Computed values

Formula, Space group, Case, Functional, Formation energy from the elements [eV/atom], observed
BaLaPtSi3, Cmme, -, r²SCAN, -0.94, -
monoclinic VW6MnZn8Al16, Pm, -, r2SCAN+rVV10, -0.15, -
L21 Ni2MnSb, -, -, r²SCAN, -0.19, -
rhombohedral ThHfC2, R-3m, -, GGA-PBEsol, -0.48, -
cubic Pa3Si, Pm-3m, -, r²SCAN, -0.32, -
hexagonal calcium telluride (CaTe), P63/mmc, -, r²SCAN, -1.89, CaTe (Fm-3m): formation enthalpy -63 kcal/mol
tetragonal FeNi2Zn, I4/mmm, -, r²SCAN, -0.17, -
CsK4SbTe, P4/mmm, -, HSE06+D3, -0.80, -
hexagonal CrRh2, P63/mmc, -, r²SCAN, -0.10, -
monoclinic Mg20PdZr9O40, C2/m, -, PBE0, -2.94, -
MgGeP2, P41212, -, r²SCAN, -0.33, -
YCoNi4, Cmmm, -, r²SCAN, -0.25, -
gamma-Ca2SiO4, Pnma, -, r²SCAN, -3.33, "formation enthalpy -539 kcal/mol (γ, single crystal, 298 K)"
monoclinic Cs8Rb2AgCu4Nb4AsTe20, C2, -, r2SCAN+rVV10, -0.74, -
monoclinic CsSc16Te20, C2/m, -, r2SCAN+rVV10, -1.44, -
orthorhombic ReRh, Pmma, -, GGA-PBEsol, -0.21, -
cubic NiHfW3O12, P213, -, HSE, -2.33, -
NaSn2As2, R-3m, -, r2SCAN+rVV10, -0.33, -
orthorhombic Er3Ru2Ge3, Cmcm, -, r²SCAN, -0.87, -
tetragonal LiCuZnTe2, P-4m2, no spin, HSE, -0.51, -
orthorhombic Ni3Ta7O20, Cmmm, -, r²SCAN, -2.71, -
monoclinic CaGaGeN3, Cc, -, HSE, -0.63, -
triclinic Cu16SnSi7O24, P1, -, B3LYP, -1.62, -
cubic Ho5Th3Ir2Al2, F-43m, -, r²SCAN, -0.53, -
Ga, Fm-3m, -, r²SCAN, 0.14, -
tetragonal Mg4IrGeB2, I4/mcm, -, r²SCAN, -0.22, -
tetragonal ThPaCN, P4/mmm, -, r²SCAN, -1.13, -
tetragonal Sr2MgSi2, P4/mbm, -, r²SCAN, -0.38, -
rhombohedral K8W3S7, R-3, -, r²SCAN, -0.89, -
tetragonal AlSbSiO6, P42nm, -, r²SCAN, -2.48, -
rhombohedral LaTh2ON3, R-3m, -, r2SCAN+rVV10, -2.30, -
monoclinic KCa23Zr3TaO32, Cm, -, r2SCAN0, -3.28, -